Computed values

Crystal	Symmetry	System	Method	Result
MoWTi4Al6	Cm	-	LAK	near-Fermi-level density of states (DOS, window half-width ≈ 0.4 eV) 0.643 states/eV per atom
W3TaS2Se6	Pmm2	Te_Se (site 1 of 3), 1 in every 12 substituted	GFN1-xTB (tight binding)	near-Fermi-level density of states (DOS, window half-width ≈ 0.4 eV) 0.326 states/eV per atom
CaSnO3	R-3	Sc substituting for Sn, 1 in 8	r2SCAN+D3(BJ)-ATM	total magnetic moment per cell 1 μB; maximum spin magnetic moment on a single atom 0.154 μB
beta-NaBH4	P4_2/nmc	(001) surface plane, slab thickness = 11.6 Å	HSE06	calculated E_gap 7.03 eV
Al2Ga4AsP5	P1	-	PET-MAD-S 1.6+D3(BJ) (machine-learned potential)	compression modulus 80 GPa
Pd2Ca3	P4/mbm	(101) surface plane, slab thickness = 14.5 Å	HISS	calculated E_gap 0.00 eV
Y3MgN	Pm-3m	-	PBEsol	near-Fermi-level density of states (DOS, window half-width ≈ 0.4 eV) 0.902 states/eV per atom
Zr4Pb3CaO12	P1	V_Zr[0] (site 3 of 4), 40 atoms per supercell, pure elements as reference	PBEsol	ΔEf 12.38 eV
hexagonal LiO	P63/mmc	Pb substituting for Li (site 1 of 2), 1 in 36	r²SCAN	total magnetic moment per cell 1 μB; maximum spin magnetic moment on a single atom 0.084 μB
SrAu2AgGe	Imm2	-	PBEsol	θD^el 151.4 K
Rb4HCl2Br	P2/m	neutral Cl vacancy (site 1 of 2), 32-atom cell	HISS	calculated largest spacing between adjacent energy levels near the Fermi level 2.853 eV; calculated HOMO-LUMO energy gap ΔEHL 0.951 eV; total magnetic moment per cell 1 μB; maximum spin magnetic moment on a single atom 0.023 μB
GaTa4GeC2	P-6m2	(11-20) surface plane, slab thickness = 7.9 Å	PBEsol	WF 4.13 eV